Within r²SCAN ΔSCF on r²SCAN+rVV10 geometries, an N atom (in C2H7NSi; bonded to 2 C and Si) of the adsorbed product of the step N-H* + N-SiH(NMe2)2* → (N)2SiH(NMe2)* + HNMe2 (earlier: SiH(NMe2)3 binds at N-H and loses NMe2 as HNMe2) on (0001) face of beta-Si3N4 bearing 6.0 NH2 and 6.0 NH species per square nanometre (coverage 0.67 per nm²) (remark: not checked against measurements; the product may have lower forms) is found to have a shift in nitrogen 1s binding energy from that of nitrogen bonded to 2 C and Si in tris(dimethylamino)silane vapour of -1.35 eV, an initial-state term of the nitrogen 1s core-level shift (CLS), taking nitrogen bonded to 2 C and Si in an isolated SiH[N(CH₃)₂]₃ molecule as zero of -0.39 eV and a final-state (screening) part of the N 1s shift (relative to N bonded to 2 C and Si in gaseous SiH(NMe2)3) of -0.96 eV.
Within r²SCAN ΔSCF, the N interstitial (N_i) in monoclinic hafnium dioxide (charge +1, atom: N with 2 O at 1.47 to 1.52 Å and 2 Hf at 2.16 to 2.45 Å, part of the defect) (remark: such values missed their lab check) is found to have a N 1s binding energy minus that of nitrogen substituting for oxygen in charge state -1 of 5.55 eV, an initial-state contribution to the N 1s core-level shift relative to substitutional N on the O site in charge state -1 of 4.98 eV and a N 1s XPS shift due to final-state effects (referenced to nitrogen substituting for oxygen in the -1 charge state) of 0.57 eV.
Within PBEsol ΔSCF on r²SCAN+rVV10 geometries, an N atom (bonded to H and 2 C, and to Si of the surface) of intact adsorbed HNMe2 on α-cristobalite SiO2(101) with 4.9 F per nm² (coverage 0.61 per nm²) (remark: not checked against measurements) is found to have a core-level N 1s binding-energy shift (relative to N bonded to H and 2 C in gaseous HNMe2) of 2.07 eV.
A complex of S-site N and S-site O (NS–OS) in molybdenite (molybdenum(IV) sulfide) [P63/mmc] (2H polytype, at the measured lattice, charge -1, atom: N with 3 Mo at 2.02 Å and 1 O at 2.39 Å, part of the defect) was studied in PBEsol ΔSCF on r²SCAN geometries (remark: such values missed their lab check), where its N 1s binding energy minus that of nitrogen substituting for sulfur in charge state -1 equals -0.07 eV.